crystal  space group  system  theory  remark  density of states within about 0.4 eV of the Fermi level [states/eV per atom]
cubic TiMoMn₄  F-43m  neutral Ti vacancy defect (Vac_Ti), 24-atom supercell  HSE06  -  0.809
trigonal Hf₂ZrS₄Te₂  P3m1  neutral Zr vacancy defect (Vac_Zr), 36-atom supercell  HSE06+D3(BJ)  -  0.115
trigonal Mg₁₉CdAu₁₂  P312  -  HSE12s  doubtful  0.292
tetragonal SrIrSi  P4/nmm  -  PBEsol  -  0.487
orthorhombic LaPd₂Zn₂  Fmmm  -  LDA  -  0.496
monoclinic Ir₄Al₃Sn₃  P2/m  -  PBEsol+SOC  -  0.324
monoclinic GaSnBi  Cm  -  PBEsol  -  0.485
hexagonal Pt₂Sn₃  P6₃/mmc  -  PBEsol  -  0.332